Calculated properties

| formula | symmetry | system | functional | remark | result |
|---|---|---|---|---|---|
| polar orthorhombic HfO₂ | Pca2₁, orthorhombic | Ta substitutional on Hf paired with an Al substitutional on Hf (Ta_Hf–Al_Hf), spin-1/2 center with charge -1 and roughly C1 symmetry | HSE06 | the electron may be partly the host's own | summed spin population Σρ(Al) 0.00 electrons; summed spin population Σρ(Hf) 0.06 electrons; summed spin population Σρ(O) 0.23 electrons; summed spin population Σρ(Ta) 0.71 electrons |
| single Bi atom adsorbed on Al(111) | - | - | RPBE | the same calculation in r2SCAN+rVV10 missed its lab check on metal adatoms | E_ad, free-atom reference (negative for exothermic adsorption) -2.521 eV |
| surface reaction CH₃O_ads → HCHO_ads + H_ads on single-crystal Ir(100) | - | - | r²SCAN+rVV10//rev-vdW-DF2 | not checked against measurements | reaction energy relative to isolated adsorbed species, without coadsorbate interactions -0.54 eV |
| ZrHfO₄ | Pc, monoclinic | Ti substitutional on Hf paired with a N substitutional on O (Ti_Hf–N_O), polar orthorhombic phase, Hf and Zr in alternate (001) planes, charge 0, spin 1/2, on the O site with 2 Hf and 1 Zr at a mean 2.11 Å, about C1 symmetry, nucleus: Ti with 1 N at 1.94 Å and 6 O at 2.02 to 2.32 Å, part of the defect, 1.94 Å from the atom with the most spin | r²SCAN on HSE06 geometries | this charge is never the stable one | N↑ − N↓ in the atom's Voronoi cell -0.020 electrons |
| amorphous In-Ga-O with In:Ga = 2:1 | - | O atom (neighbours In at 2.16 Å (which has 5 O), In at 2.17 Å (5 O), In at 2.21 Å (5 O), In at 2.31 Å (6 O); 2.88 Å from the defect) at an O vacancy holding two H (charge 0; as two H on metals; the missing O was bonded to 4 In; nearest metals In at 2.2 Å, In at 2.2 Å, In at 2.3 Å, In at 2.4 Å and Ga at 3.7 Å) | HSE06 ΔSCF on r²SCAN geometries | not checked against measurements; a learned potential made the glass | XPS chemical shift ΔE_b of the O 1s level relative to its mean in the defect-free film 0.43 eV |
| wurtzite AlN with Ca on 16.7% of the cation sites and Si on 16.7% of the cation sites | - | (0001) film at -3% biaxial strain, one quasi-random Al32Ca8Si8N48 cell | r²SCAN+rVV10 | - | average Bader charge of Al 2.50 e |
| amorphous InGaZnO_x (In/Ga/Zn molar ratio 2/1/2) | - | Ga atom (bonded to 5 O; 3.15 Å from the defect) at interstitial H (charge -1; as a hydroxyl; nearest metals Zn at 2.4 Å, In at 2.5 Å, Zn at 2.6 Å, Zn at 3.0 Å and In at 3.0 Å) | r2SCAN | such values missed their lab check; a learned potential made the glass; it may ionize in a larger cell; metals trap two of the electrons, and in HSE06 such forms are almost never as stable as charge +1; includes a lasting rearrangement of the glass | ⁷¹Ga C_Q -10.0 MHz; EFG asymmetry parameter η 0.25 |
| Ti substituting for W at the coincidence interface of tetragonal WSi2(110) with Ti-terminated TiN(111) | - | one solute atom per 0.71 nm², matched at 4:9 surface cells, rotated by 0.2°, TiN strained by 1.2% and 0.4% | RPBE | the same calculation in r2SCAN missed its lab check; an idealized interface, with no sites tried inside the TiN; the conductor would break within itself first | solute-induced change in the work of separation per solute atom in the Rice-Wang model, solute on the WSi₂ side after fracture (negative = embrittling) -0.52 eV |
| hafnon (HfSiO₄) | - | interstitial H paired with an Y substitutional on Hf (Hᵢ–Y_Hf), q = 0 | r2SCAN | such values missed their lab check; the frozen core may make Si's shifts 10 to 20% too large | initial-state ΔBE(Si 2p) vs. defect-free crystal (single atom at r = 2.9 Å from defect center) 0.51 eV; initial-state ΔBE(Si 2p) vs. defect-free crystal (single atom at r = 3.6 Å from defect center) 0.17 eV |
| alpha-Si3N4 | P31c | Ce on Si's site, on the 6c site with 4 N neighbours at a mean 1.74 Å | G₀W₀@r²SCAN + r²SCAN relaxation energies | less sure for a partly filled d or f shell; the carriers may be the host's own; a charge may not be stable; the host's gap may be too narrow; a doubtful quasiparticle; not converged with the cell's size; not checked against measurements | (2+/+) charge transition level above the VBM 0.74 eV |
| nitrogen vacancy (V_N) in the vicinity of the Al₂O₃/GaN(0001) interface | - | 0.9 Å into the GaN from its (0001̄) nitrogen-face interface with Al₂O₃ (interface 2) | HSE06 | one site in one model; a lower state of another sort isn't counted; this method missed its lab check | energy of the +3/+1 transition level relative to the valence-band edge of GaN 0.78 eV |
| stibnite Sb₂S₃ | Pnma, orthorhombic | Sn substitutional on S (Sn_S), 4c Wyckoff site, 3 Sb neighbors, mean distance 2.75 Å | HSE06 | - | shortest Sn–S separation, defect charge +6 2.47 angstrom; displacement of Sn from the lattice site in charge state +6 0.73 angstrom; shortest Sn–S separation, defect charge +4 2.53 angstrom; displacement of Sn from the lattice site in charge state +4 1.57 angstrom; shortest Sn–S separation, defect charge 0 2.58 angstrom; displacement of Sn from the lattice site in charge state 0 0.73 angstrom |
| amorphous In-Zn oxide (In:Zn = 1:2) | - | O atom (bonded to 4 Zn at 1.92 to 2.04 Å), defect-free, quenched sample 7 | r²SCAN with semicore states | such values missed their lab check; a learned potential made the glass | ¹⁷O C_Q -1.14 MHz |
| OsAl | Pm-3m | Ru on Al's site | RPBE on r²SCAN geometries | not checked against measurements | solution energy of Ru relative to bulk Ru and bulk Al 1.85 eV |
| (0001)-oriented wurtzite-type Al₀.₇₅Y₀.₂₅N between Zr-terminated ZrB₂(0001) electrodes at zero bias | - | monodomain layer 8 cation planes thick, lower-fraction cation ordered into zigzag chains, abrupt junctions, ZrB₂ (AlB₂ prototype) strained to be commensurate with the layer | RPBE on r²SCAN+rVV10 geometries | the same calculation in HSE06 missed its lab check; the electrode is strained by up to 5.6%; carriers spilled into the film in r2SCAN+rVV10, so barriers and fields reflect a pinned band edge, not the interface | Schottky barrier for electrons Φ_Bn (P away from the contact) -0.72 eV; electron barrier height for polarization directed toward the interface 1.28 eV; hole barrier height for polarization directed away from the interface 3.56 eV; depth of the valence-band maximum below the electrode Fermi level (P toward the interface) 1.56 eV |
| wurtzite AlN | P6₃mc, hexagonal | interstitial H paired with a Zn substitutional on Al (Hᵢ–Zn_Al), charge -1, spin 1/2, about Cs symmetry, nucleus: N with 4 Al at 1.87 to 1.92 Å and 1 H at 2.14 Å, 2.14 Å from the atom with the most spin | r²SCAN on HSE06 geometries | this charge is never the stable one | quadrupolar coupling constant C_Q for nitrogen-14 0.12 MHz; N↑ − N↓ in the atom's Voronoi cell 0.055 electrons |
| scission of SiH₃N(CH₃)₂* into N(CH₃)₂* and SiH₃* on Si-terminated TiSi₂ (111) in the C54 structure, precovered with 10.3 Cl atoms per nm² | - | surface cell area 1.36 nm² | harmonic transition-state theory on r²SCAN+rVV10//rev-vdW-DF2 | the same calculation in rev-vdW-DF2 missed its lab check on clean surfaces' barriers; the layer has a lower arrangement that the search missed; the barrier may be too high, as the path starts above the reactants' lowest state; the surface itself rearranges; counts from the reactant's rearranged layer; the top may be too high, as its layer is in a higher form than the reactant's; may include a further rebuilding of the surface; DFT didn't follow the whole path; may be too fast, as any rise to the separated fragments isn't counted | log10 of the reactive sticking probability at 300 °C, assuming no blocking by the layer -28.3 |
| a free-standing (-111) film of 6 cation layers cut from monoclinic (P21/c) HfO2 | - | with 2 H2O taken up on each face, doped with 2 La for Hf and 1 O vacancy per 44 Å² cell, dopants in the middle layers | PBEsol on r²SCAN+rVV10 geometries | not checked against measurements | reaction energy for La doping that consumes hexagonal La₂O₃ and yields monoclinic HfO₂ 0.961 eV per La |
| bond scission in SiI₃OCH₃* yielding SiI₂OCH₃* + I* on Si-terminated HfSi(210) (axes chosen so that b < c < a) | - | - | harmonic transition-state theory on rev-vdW-DF2 | this method missed its lab check on barriers; it probably has a faster way to split | log10 of the reverse rate constant in s⁻¹ at 300 °C, per site at unit coverages 4.9; log10 of the reactive uptake coefficient per gas-surface collision at T = 300 °C 0.0 |
| Si2N2O | Cmc21 | F on O's site next to F on O's site, charge -1, spin 1/2, about Cs symmetry, nucleus: N with 3 Si at 1.72 to 1.77 Å, 1.77 Å from the atom with the most spin, mean of 2 alike | PBEsol on HSE06 geometries | this charge is never the stable one | a_iso(¹⁴N) 17.7 MHz; ¹⁴N dipolar HFCC A_dip (A∥ = A_iso + 2A_dip) 1.62 MHz; quadrupolar coupling constant C_Q for nitrogen-14 -2.30 MHz; N↑ − N↓ in the atom's Voronoi cell 0.041 electrons |
| amorphous Ga-Zn-O with Ga:Zn = 1:5 | - | O atom (bonded to 1 Ga and 2 Zn; 2.96 Å from the defect) at interstitial H (charge +1; as a hydroxyl; nearest metals Zn at 2.3 Å, Zn at 2.4 Å, Zn at 2.4 Å, Ga at 2.6 Å and Zn at 3.1 Å) | r2SCAN | such values missed their lab check; a learned potential made the glass; includes a lasting rearrangement of the glass | ¹⁷O C_Q 4.61 MHz; EFG asymmetry parameter η 0.15 |
| amorphous InGaZnO_x (In/Ga/Zn molar ratio 1/4/1) | - | Ga atom (bonded to 5 O; to 4 O without the defect; 3.59 Å from the defect) at an O vacancy holding one H (charge +1; as H on metal; the missing O was bonded to 1 In, 1 Ga and 1 Zn; nearest metals Ga at 1.9 Å, In at 2.2 Å, Zn at 2.2 Å, Ga at 3.4 Å and Ga at 3.6 Å) | r2SCAN | such values missed their lab check; a learned potential made the glass | ⁷¹Ga C_Q -26.3 MHz; EFG asymmetry parameter η 0.31 |
| Si₂Cl₆ adsorbed on Cl-terminated Si(111), with one Cl on each top Si atom | - | adsorbed without dissociation, 0.87/nm² | rev-vdW-DF2//r²SCAN+rVV10 | not checked against measurements | electronic adsorption energy ΔE_ads, exothermic negative -0.33 eV |
| perovskite BaZrO₃ with 1 Y and 1 Nb both substituting for Zr per 8 formula units | - | lowest-energy configuration found, zero stress, space group P4/m, pseudocubic axes with a ≤ b ≤ c | r²SCAN+rVV10 | this method missed its lab check | soft-mode frequency (E ∥ a) 66 cm-1; soft phonon frequency for polarization along b 66 cm-1; soft phonon frequency for polarization along c 123 cm-1; Δε_soft/ε_ion along a 0.75; soft-mode fraction of the ionic dielectric tensor component ε_ion,bb 0.75; soft-mode fraction of the ionic dielectric constant along c 0.33 |